First-principles data

| compound | symmetry | system | functional | remark | result |
|---|---|---|---|---|---|
| metal-insulator-metal stack (monoclinic HfO2(001), Ti3AlC(001) electrodes) | - | Al atom (bonded to 8 Ti at 2.63 to 2.84 Å and 1 Nb at 2.65 Å; bonded to the added Nb; 0.3 Å into the electrode from the electrode's outer plane) at Nb on Hf's site (2.2 Å into the monoclinic HfO2(001) from the electrode's outer plane) in a stack | r²SCAN ΔSCF | atoms' shifts narrowly missed their lab check; one small model of the interface; the stack's own moments are left out; the frozen core made Al's shifts 12% off in test molecules | core-level Al 2p binding-energy shift (relative to the mean line inside the electrode without the defect) -0.75 eV |
| second transition state for hydrolysis of the Si–O bond in the SiO2 cluster model Si(OH)2F-OSiH3 in water | - | 6 further explicit waters, in pure water, associative path; at this point: H transfer | B3LYP-D4/C-PCM | - | Si-O distance (bond to the leaving group) 1.657 Å; magnitude of the imaginary frequency 506 cm-1 |
| gas-phase proton-transfer reaction HfCl3I + HI → HfCl2I2 + HCl | - | - | transition-state theory with Eckart tunneling on PBE0-D3(BJ)//ωB97X-D3(BJ) | the same calculation in ωB97M-V missed its lab check on rates | log10 of the rate constant in cm³ molecule⁻¹ s⁻¹ (100 °C, high-pressure limit) -16.9; log10 of the rate constant in cm³ molecule⁻¹ s⁻¹ (200 °C, high-pressure limit) -16.1; log10 of the rate constant in cm³ molecule⁻¹ s⁻¹ (300 °C, high-pressure limit) -15.5; log10 of the rate constant in cm³ molecule⁻¹ s⁻¹ (400 °C, high-pressure limit) -15.1 |
| an O vacancy near the interface of SiO2 on Si(001) (model 3) | - | 0.9 Å into the Si from interface 1, total charge 0, reaction: among the atoms of Si-Si + NH3, a step that breaks N-H and forms Si-H | DFT-r2SCAN | one path at one site in one model; a more direct path may be much lower; not checked against measurements | forward barrier 0.45 eV; reverse barrier 0.84 eV |
| 4H-silicon carbide | - | defect pair of boron replacing silicon and magnesium replacing silicon (BSi–MgSi), 4H host, C1-symmetric defect of net charge -1 | HSE06 at r²SCAN's lattice | the ground state's spin is unsure | bond length B-C (the shortest at the defect) 1.672 Å |
| AlN(0001) with 3/4 ML of F (1 ML = one per top-layer Al atom) | - | surface Al atom (bonded to 3 N; 1.8 Å below the adsorbate-free surface's top heavy atom; one of 2 alike) beside intact adsorbed aniline, surface coverage 1.00 nm⁻² | HSE06 ΔSCF on r²SCAN+rVV10 geometries | its lab check passed, but had no case like this; the slab has an unscreened polarization field; the slab's own field lowers the top's lines by roughly 0.55 eV against the substrate's; its calibration, in a metal, may not carry over; a bond of the surface opens | core-level Al 2p3/2 binding energy (from the vacuum level of the adsorbate-free surface, calibrated to one measured line) 80.66 eV |
| m-HfO2(001) on a-SiO2 | - | O atom (bonded to 2 Si at 1.61 to 1.63 Å with an angle of 149°; 3.4 Å from the defect's centre; 1.4 Å into the amorphous SiO2 from the interface) at an O vacancy (charge 0; 4.6 Å into the amorphous SiO2 from the interface) in a stack | PBEsol ΔSCF on HSE06 geometries | atoms' shifts narrowly missed their lab check; one small model of the interface; includes this model's interface dipole | core-level O 1s binding-energy shift (relative to the mean line inside the monoclinic HfO2 without the defect) 1.35 eV; initial-state part of the O 1s shift (relative to the mean line inside the monoclinic HfO2 without the defect) 0.05 eV; final-state (screening) part of the O 1s shift (relative to the mean line inside the monoclinic HfO2 without the defect) 1.30 eV |
| tetragonal titanium trialuminide | I4/mmm | antimony replacing titanium (SbTi) | DFT-r2SCAN | not checked against measurements | solution energy (against bulk Sb and bulk Ti) 3.86 eV |
| bixbyite scandia | - | bromine replacing oxygen (BrO) | DFT-HSE06 | a further charge may be stable; this method missed its lab check | lowest stable charge -1 e |
| gaseous In(MeCp) | - | name: (methylcyclopentadienyl)indium | binary-encounter-Bethe (BEB) theory on G0W0 levels//ωB97X-D3(BJ) | this method missed its lab check | peak total electron-impact ionization cross section 20.0 Å² |
| single Hf atom adsorbed on Ru(10-10) | - | - | transition-state theory on r²SCAN+rVV10 with PBEsol's prefactor | this method missed its lab check on barriers; the slab's magnetism may be an artefact | rate per path of hopping in the easiest direction (25 °C) 3.5e+10 s⁻¹; rate per path of hopping in the easiest direction (100 °C) 7.6e+10 s⁻¹ |
| tetragonal tungsten disilicide | I4/mmm | antimony diffusion via vacancies, on the Si sublattice, in a pair with one Si vacancy | PBEsol on r²SCAN geometries | not checked against measurements; may not be converged with the cell's size | solute-vacancy binding energy (positive if they attract) 1.01 eV |
| non-polar orthorhombic (Pbcn) Hf0.5Zr0.5O2 with Se on 3.12% of the anion sites | - | stress-free, one quasi-random Hf16Zr16O62Se2 cell | r²SCAN+rVV10 | - | effective coordination number of Hf 5.6; mean bond length of Hf 2.084 Å; effective coordination number of Zr 5.6; mean bond length of Zr 2.102 Å; effective coordination number of O 2.9; mean bond length of O 2.093 Å |
| bare wurtzite ZnO(10-10) | - | surface O atom (bonded to 3 Zn, and to Ti of the adsorbate; 1.1 Å below the adsorbate-free surface's top heavy atom; one of 3 alike) beside the adsorbed product of the step TiCl3* → TiCl2* + Cl* (earlier: TiCl4 dissociates at its bond to Cl), coverage 0.75 per nm² | r²SCAN ΔSCF on r²SCAN+rVV10 geometries | its lab check passed, but had no case like this; the product may have lower forms | core-level O 1s binding energy (from the vacuum level of the adsorbate-free surface, calibrated to one measured line) 535.68 eV; core-level O 1s binding-energy shift (relative to the substrate's own line) 0.21 eV; initial-state part of the O 1s shift (relative to the substrate's own line) 0.22 eV; final-state (screening) part of the O 1s shift (relative to the substrate's own line) -0.01 eV |
| the gas-phase protolysis W(OH)2Cl3 + H2O → W(OH)3Cl2 + HCl | - | - | r²SCAN-D4//ωB97X-D3(BJ) | the same calculation in ωB97M-V missed its lab check on activation energies; the saddle lies below the separated products; strong spin-orbit coupling is left out | activation enthalpy at 298 K (from separated reactants, doublet path) -6.3 kJ/mol |
| a-SiO2 (4.1 OH/nm²) | - | band of the Si-O stretch of OH bonded to Si (3 modes per cell) at the reacting site before the step O-H* + SiMe3Cl → O-SiMe3* + HCl, A_cell = 1.5 nm² | DFT-PBEsol | one small patch, and a learned potential made the glass | mean length of the stretching bonds 1.627 Å |
| monoclinic hafnia | P21/c | defect pair of tungsten replacing hafnium and an oxygen vacancy (WHf–VO), O site in a shell of 3 Hf, mean radius 2.08 Å, charge states -1 and -2 with net moments of 3 μB and 2 μB respectively | HISS | the spin is unsure; the host also self-traps holes; such values missed their lab check | emission width at 0 K (hole capture at charge -2) 0.49 eV |
| reaction Ni(PF3)* → Ni* + PF3* on Ni-terminated δ-Ni2Si(100) (axes b < a < c) precovered with 15.3 Si per nm² | - | lateral cell area: 1.05 nm² | optB88-vdW//rev-vdW-DF2 | the same calculation in rev-vdW-DF2 missed its lab check on clean surfaces' barriers | activation barrier from the adsorbed reactant 1.19 eV; reverse activation barrier from the separately adsorbed products 0.32 eV |
| amorphous mixed oxide of indium, gallium and zinc in the atomic proportions 3:1:2 | - | In atom (bonded to 6 O; 2.73 Å from the defect) at interstitial H (charge +1; as a hydroxyl; nearest metals In at 2.5 Å, Ga at 2.5 Å, In at 2.6 Å, In at 2.7 Å and Zn at 2.8 Å) | LAK on r²SCAN geometries | such values missed their lab check, which had only other elements; a learned potential made the glass | quadrupole coupling C_Q of ¹¹⁵In 171 MHz |
| aqueous cleavage of the Si-O bond of Si-OH at a bridgehead of the cage Si(OSiH2O)3SiH (a cluster model of SiO2) by water | - | pure water, 3 explicit water molecules added, via the associative pathway | ωB97M-V/SMD//B3LYP-D4 | this method missed its lab check | Gibbs energy barrier at 25 °C (largest rise from the reactants or any minimum reached first) 85.9 kJ/mol; log10 of the Eyring rate per bond in s⁻¹ (25 °C, in pure water) -2.3 |
| amorphous InGaZnO4 (cooled at 270 K/ps) | - | O atom (of a hydroxyl; neighbours Ga at 1.89 Å (which has 5 O), In at 2.27 Å (6 O), Ga at 2.31 Å (5 O); H at 1.002 Å; 1.0 Å from the defect) at interstitial H (charge +1; as a hydroxyl; nearest metals Ga at 2.5 Å, Ga at 2.6 Å, Ga at 2.7 Å, In at 2.8 Å and Zn at 2.8 Å), 1 eV broadening, energy scale calibrated to ZnO's measured peak | r²SCAN with a full core hole | not checked against measurements; a learned potential made the glass | peak cross-section of the O K-edge absorption (1st of 2 peaks) 0.78 Mb; peak cross-section of the O K-edge absorption (2nd of 2 peaks) 1.30 Mb |
| silicon–chlorine bond cleavage by HF in aqueous media on a halogen-etched silicon surface modeled as a Si(SiH3)3–Cl cluster | - | no extra explicit H2O, [etchant] = 1 M, direct route, no adduct | LC-ωPBE-D3(BJ)/SMD//B3LYP-D4 | this method missed its lab check | Gibbs energy barrier at 25 °C (largest rise from the reactants or any minimum reached first) 166.7 kJ/mol; log10 of the Eyring rate per bond in s⁻¹ (25 °C, 1 mol/L of etchant) -16.4 |
| Mo/Mo(110), single adatom at a close-packed step with alternating Mo and Co edge atoms | - | - | transition-state theory on r²SCAN+rVV10 with PBEsol's prefactor | this method missed its lab check on barriers; the added element's arrangement is assumed; the prefactor is assumed, and may be tenfold off | rate per path of descending the step by a hop (25 °C) 1.5e-07 s⁻¹; rate per path of descending the step by a hop (100 °C) 0.0011 s⁻¹; rate per path of descending the step by a hop (250 °C) 26 s⁻¹; rate per path of descending the step by a hop (400 °C) 7000 s⁻¹ |
| reaction CHCHCHC* → CHCHC* + CH* on Al/Cu-terminated θ-CuAl2(101) | - | - | rev-vdW-DF2 | - | C-C distance in the transition state (breaking bond) 2.14 Å; magnitude of the transition state's imaginary frequency (rigid slab) 355 cm-1; net Bader charge on the adsorbate in the transition state -3.93 e; zero-point correction to the forward barrier -0.10 eV |